Q: What does DFT (LDA) give for H8 Si1 (space group I-4m2) (at 1 GPa)?
A: The volume is 7.8 Å³/atom.

Task: estimate the DFT (LDA) result for NbRu2Al3 (space group P4/mmm) (+2.25% shear strain between [001] and [100]).
Answer: density of states within about 0.2 eV of the Fermi level 0.717 states/eV per atom, energy relative to the unstrained cell 2.800 meV/atom and shear stress 2.850 GPa

Task: estimate the SevenNet-0 (machine-learned potential) result for Fe7 Pt1 (space group I4/mmm).
Answer: shear modulus (Hill average) 36.82 GPa, Young's modulus (Hill average) 104.2 GPa, elastic constant C11 279.7 GPa, elastic constant C12 140.2 GPa, elastic constant C13 195.4 GPa and elastic constant C33 221.0 GPa

Q: What does HSE06+D3(BJ) give for chlorothiazide form I (C7H6ClN3O4S2)?
A: The calculated smallest direct gap is 4.560 eV.

Q: What does SevenNet-l3i5 (machine-learned potential) give for Au2 In1 Sb1 (space group P4/mmm)?
A: The bulk modulus is 74 GPa.

Q: What does HISS give for As4 Hf2 Ni4 Zr1 (space group I-42m) (remark: doubtful)?
A: The mean electron effective mass is 0.44 m_e.

Q: What does DFT-r2SCAN give for Al1 Mg2 Ni1 (space group P6_3/mmc) (+1.5% uniaxial strain along [1-100], other dimensions held)?
A: The density of states within about 0.2 eV of the Fermi level is 0.342 states/eV per atom, the energy relative to the unstrained cell is 1.665 meV/atom and the uniaxial stress, positive in tension is 2.038 GPa.

Task: estimate the BLYP result for Fe1 Sn2 (space group Fddd).
Answer: net magnetic moment 0.63 μB/atom

Task: estimate the DFT-r2SCAN result for Ni4 Sc1 Zn1 (space group F-43m) (+1.5% biaxial strain in the (001) plane).
Answer: density 7.554 g/cm³, mean distance to the nearest neighbour 2.479 Å, shortest distance from Zn to its first shell of neighbours 2.739 Å, longest distance from Zn to its first shell of neighbours 2.910 Å and strain normal to the (001) plane -1.466 %

Task: estimate the DFT-HSE06 result for Al3 Ca2 Ga1 Se8 (space group Pm).
Answer: volume 25.4 Å³/atom

Q: What does rVV10 give for C16H11IS (space group P1)?
A: The formation energy is -0.05 eV/atom.

Task: estimate the PBEsol+D3(BJ)-ATM result for Ca1 F1 O1 (space group C2/m) (+3.6% biaxial strain in the (001) plane, other dimensions held).
Answer: calculated smallest direct gap 3.947 eV

Task: estimate the r2SCAN+SOC result for TaPt3 (space group Fm-3m).
Answer: calculated band gap 0.00 eV

Q: What does r2SCAN+D3(BJ) give for CH3BCl5NSi (space group P2_1/m) (remark: doubtful)?
A: The mean electron effective mass is 2.95 m_e.

Q: What does DFT-r2SCAN give for Mo1 O12 W3 (space group Cm)?
A: The volume is 14.0 Å³/atom.

Task: estimate the DFT-r2SCAN result for Cr1 Fe2 Rh1 (space group I4/mmm) (remark: doubtful).
Answer: density of states within about 0.2 eV of the Fermi level 0.759 states/eV per atom, mean Fermi velocity 3.690 10⁵ m/s, spin polarisation near the Fermi level -57.86 %, shear modulus (Hill average) 75.01 GPa, Young's modulus (Hill average) 195.2 GPa and elastic constant C11 211.8 GPa

Q: What does vdW-DF2 give for Co2 Cu3 Ni2 (space group Imm2)?
A: The density of states within about 0.2 eV of the Fermi level is 1.057 states/eV per atom, the spin polarisation near the Fermi level is -67.76 % and the largest spin moment on one atom is 1.531 μB.

Q: What does DFT-r2SCAN give for HgAt2 (space group I-42d)?
A: The hole mass (harmonic mean over directions) is 0.414 m_e, the shear modulus (Hill average) is 4.50 GPa, the Young's modulus (Hill average) is 11.50 GPa, the elastic constant C11 is 11.56 GPa and the elastic constant C12 is 5.37 GPa.

Task: estimate the PET-MAD-S 1.6 (machine-learned potential) result for MoWO6 (space group P4mm) (-3% biaxial strain in the (001) plane).
Answer: energy relative to the unstrained cell 27.78 meV/atom and mean in-plane stress, positive in tension -10.14 GPa

Q: What does HSEsol give for GaAl4BSb6 (space group P3m1) (remark: doubtful: the gap is so narrow that the bands may be inverted)?
A: The hole mass (harmonic mean over directions) is 0.134 m_e.

Task: estimate the DFT-HSE06 result for Hf2 Rh1 (space group I4/mmm).
Answer: calculated band gap 0.00 eV
Measurements on Hf2 Rh1 (Ti2Ni type, Fd-3m) find a band gap of 0 eV (a metal, no gap).

Task: estimate the DFT-PBEsol result for Cd1 Cs1 F5 Rb2 (space group Immm) (-0.75% biaxial strain in the (100) plane) (remark: doubtful).
Answer: hole mass (harmonic mean over directions) 1.934 m_e

Q: What does HSE03+SOC give for Au3Ni4In2 (space group C2/m) (+1% biaxial strain in the (001) plane)?
A: The calculated band gap is 0.00 eV.

Q: What does DFT (LDA) give for Co3 S2 Ti2 (space group R-3m) (on the lattice of Co3Sn2S2)?
A: The net magnetic moment is 0.12 μB/atom.